Relaxed structures from a DFT study of one Br atom on free-standing monolayer 1H-WSe2 with two Se vacancies, one in each face and as close as they can be

They can include metastable forms, forms that only their symmetry keeps from distorting, and reference structures, such as a clean host or a free molecule. Many lattices were held, and may come from another functional. Learned potentials proposed many of the starting structures, and made any amorphous part.

A sheet (1 Br, 52 Se and 27 W atoms, net moment 1 μB), relaxed in r2SCAN+rVV10:
80
Lattice="14.869 8.5846 0 -14.869 8.5846 0 0 0 17" pbc="T T F"
Se -1.61 2.769 6.744
Se 4.926 2.844 6.674
Se -4.939 2.855 6.691
Se -6.62 5.725 6.671
Se -3.296 5.697 6.681
Se -0.005 5.672 6.699
Se 3.283 5.685 6.67
Se 6.62 5.724 6.664
Se 9.969 5.757 6.695
Se -11.711 8.575 6.745
Se -8.302 8.586 6.672
Se -4.959 8.589 6.661
Se -1.649 8.577 6.67
Se 1.647 8.573 6.668
Se 4.958 8.58 6.661
Se 8.299 8.591 6.676
Se -6.603 11.457 6.663
Se -3.28 11.48 6.673
Se 0.003 11.468 6.686
Se 3.287 11.468 6.68
Se 6.603 11.453 6.673
Se 4.914 14.328 6.701
Se 1.602 14.397 6.737
Se 1.572 2.725 6.754
Se 11.707 8.623 6.774
Se -1.543 14.425 6.775
W -6.61 3.818 8.336
W 3.287 3.786 8.349
W 6.601 3.812 8.322
W -8.274 6.681 8.338
W -4.959 6.678 8.325
W -1.652 6.668 8.341
W 1.648 6.662 8.335
W 4.95 6.664 8.319
W 8.276 6.681 8.334
W -6.621 9.541 8.319
W -3.303 9.55 8.322
W 0.002 9.538 8.332
W 3.302 9.536 8.324
W 6.615 9.534 8.324
W -4.945 12.413 8.332
W 4.948 12.404 8.342
W -3.3 3.805 8.368
W -0.019 3.783 8.401
W 11.604 6.704 8.395
W -13.378 9.42 8.444
W -9.947 9.538 8.35
W 9.93 9.549 8.366
W -1.634 12.415 8.361
W 1.645 12.414 8.364
W 3.274 15.262 8.403
W -1.546 0.972 8.498
W 0.09 15.372 8.484
Se 1.657 2.825 10.036
Se -4.973 2.871 10.015
Se 4.957 2.863 9.997
Se -9.901 5.717 10.022
Se -6.611 5.731 9.992
Se -3.316 5.738 10.002
Se 0 5.733 10.019
Se 3.304 5.712 9.992
Se 6.608 5.721 9.98
Se 9.916 5.725 10.011
Se -11.586 8.604 10.044
Se -8.268 8.593 9.993
Se -4.963 8.594 9.978
Se -1.658 8.588 9.989
Se 1.655 8.579 9.989
Se 4.957 8.574 9.978
Se 8.256 8.583 9.999
Se -6.61 11.449 9.98
Se -3.305 11.448 9.997
Se -0.001 11.431 10.01
Se 3.307 11.43 10
Se 6.606 11.44 9.992
Se -1.627 14.302 10.049
Se -1.682 2.894 10.091
Se 11.555 8.604 10.063
Se 1.66 14.273 10.086
Br 14.839 8.577 10.339

A sheet (1 Br, 52 Se and 27 W atoms, net moment 1 μB), relaxed in r2SCAN+rVV10:
80
Lattice="14.869 8.5846 0 -14.869 8.5846 0 0 0 17" pbc="T T F"
Se -6.597 5.704 5.55
Se -3.273 5.672 5.544
Se 0.019 5.667 5.545
Se 3.31 5.666 5.549
Se 6.634 5.707 5.55
Se -8.281 8.571 5.547
Se -4.939 8.567 5.55
Se -1.633 8.556 5.549
Se 1.671 8.56 5.545
Se -9.91 11.418 5.546
Se -6.586 11.431 5.549
Se 0.018 11.442 5.544
Se 9.946 11.417 5.549
Se -3.262 11.454 5.546
Se 3.298 11.456 5.547
Se -4.905 14.306 5.55
Se 4.94 14.307 5.548
Se -1.578 2.711 5.562
Se 1.617 2.711 5.556
Se -11.689 8.584 5.554
Se 4.976 8.564 5.552
Se 8.32 8.572 5.553
Se 11.731 8.58 5.559
Se 6.622 11.43 5.551
Se -1.548 14.398 5.555
Se 1.583 14.401 5.552
W 0.024 3.742 7.209
W 3.296 3.743 7.208
W -3.268 3.76 7.21
W -4.93 6.649 7.204
W -1.628 6.633 7.206
W 1.665 6.64 7.203
W 4.966 6.644 7.207
W -8.264 6.663 7.206
W 8.301 6.663 7.208
W -13.448 9.374 7.204
W 13.499 9.355 7.207
W -9.952 9.52 7.206
W -6.607 9.518 7.205
W -3.28 9.532 7.206
W 0.02 9.523 7.204
W 3.316 9.532 7.205
W 6.642 9.518 7.208
W 9.993 9.521 7.212
W -8.248 12.378 7.207
W -4.922 12.394 7.206
W -1.605 12.426 7.205
W 1.64 12.429 7.204
W 4.958 12.395 7.206
W 8.284 12.375 7.209
W -3.232 15.268 7.208
W 3.265 15.274 7.204
W 0.017 15.525 7.203
Se -1.588 2.717 8.816
Se 1.614 2.708 8.86
Se -6.596 5.708 8.863
Se -3.278 5.677 8.869
Se 0.024 5.671 8.867
Se 3.307 5.668 8.864
Se 6.632 5.706 8.865
Se -11.691 8.584 8.856
Se -8.281 8.571 8.864
Se -4.939 8.567 8.86
Se -1.632 8.558 8.863
Se 1.67 8.559 8.863
Se 4.974 8.565 8.861
Se 8.317 8.571 8.867
Se 11.726 8.577 8.859
Se -9.909 11.417 8.868
Se -6.586 11.43 8.863
Se 0.019 11.442 8.865
Se 6.619 11.431 8.865
Se 9.943 11.418 8.873
Se -3.261 11.454 8.865
Se 3.297 11.456 8.863
Se -4.906 14.304 8.866
Se 4.939 14.308 8.863
Se -1.547 14.398 8.856
Se 1.582 14.401 8.855
Br -1.535 3.471 11.456
